First-principles data

r2SCAN+rVV10 run on rhombohedral Na3PaPu3Te8 (R-3m) finished: magnitude of the Pa spin magnetic moment with spin-orbit coupling = 0.92 μ_B, magnitude of the Pu spin magnetic moment with spin-orbit coupling = 4.79 μ_B
r2SCAN run on monoclinic Ba6IrGa (Pm) finished: net magnetic moment μ = 0.0 Bohr magnetons per atom
r2SCAN run on orthorhombic YSc3Ga2 (Pmc21) finished: m(Y) = 0.21 μ_B
HSE06 run on Rb2Ag2PdCl6 (C2/m) finished: calculated Eg^dir = 2.91 eV, calculated band gap with SOC = 2.81 eV
r2SCAN run on tetragonal Mg2NiIr3Si4 (P-4m2) finished: partial DOS of Ni 3d states at EF per eV and Ni atom = 0.34, partial DOS of Ir 5d states at EF per eV and Ir atom = 0.39, partial DOS of Si 3p states at EF per eV and Si atom = 0.35
r2SCAN run on rhombohedral Zr2Be17 (R-3m) finished: avg. Bader vol. (Zr) = 14.1 Å³, avg. Bader vol. (Be) = 5.1 Å³
r2SCAN run on CdO (P63/m) finished: shear modulus = 12.0 GPa, Young's modulus = 34.2 GPa, Poisson's ratio ν = 0.43, ρ_calc = 5.42 g/cm³, hydrostatic bulk modulus = 81.1 GPa, universal anisotropy factor AU = 0.19 [expt.: CdO (Fm-3m): bulk modulus 140 GPa; CdO (rock-salt, Fm-3m): density 8.15 g/cm³]
r2SCAN shifted to the HSE06 gap run on orthorhombic Lu3O2F5 (Pnma) finished: a-axis refractive index at 589 nm = 1.75, index of refraction for b-polarized light (589 nm) = 1.73, RI at 589 nm (along c) = 1.73
r2SCAN run on Mg4RhPt (C2/m) finished: elastic stiffness constant C11 = 83.6 GPa, elastic stiffness constant C12 = 65.0 GPa, elastic stiffness constant C13 = 36.5 GPa, elastic stiffness constant C22 = 119 GPa, elastic stiffness constant C23 = 64.9 GPa, elastic stiffness constant C33 = 174 GPa
r2SCAN run on Ac2CuOsO8 (P-1) finished: net magnetic moment μ = 0.0 Bohr magnetons per atom
r2SCAN run on orthorhombic Ni2BiAs (Pbcm) finished: interband ε2 at 0.5 eV = 122, interband ε2 at 0.75 eV = 60, interband ε2 at 1 eV = 44, interband ε2 at 1.25 eV = 31, interband ε2 at 1.5 eV = 22, interband ε2 at 2 eV = 15
r2SCAN shifted to the HSE06 gap run on monoclinic LiAg5Cl6 (C2/m) finished: zero-frequency electronic refractive index = 2.01, high-frequency dielectric constant = 4.03, index of refraction at 589 nm = 2.06, birefringence in the long-wavelength limit = 0.006, birefringence at 589 nm = 0.006, Abbe number Vd = 27
r2SCAN+rVV10 run on Rb2VS3 (C2/m) finished: number of 4p electrons per rubidium atom in filled states = 6.0, Rb 4p-band center vs. VBM (occupied states) = -11.15 eV, number of 3d electrons per vanadium atom in filled states = 3.8, V 3d-band center vs. VBM (occupied states) = -2.71 eV, number of 3p electrons per sulfur atom in filled states = 4.8, S 3p-band center vs. VBM (occupied states) = -2.81 eV
r2SCAN+U+rVV10 run on monoclinic CsCo2ScCl8 (C2/m) finished: average electron effective mass = 21.00 mₑ
r2SCAN run on tetragonal Ta6Mo (I4/mmm) finished: DOS at the Fermi level = 1.11 per eV per atom
r2SCAN run on cubic HfFePtAl (F-43m) finished: average QTAIM charge of Hf = 1.64 e, average QTAIM charge of Fe = -0.60 e, average QTAIM charge of Pt = -2.61 e, average QTAIM charge of Al = 1.57 e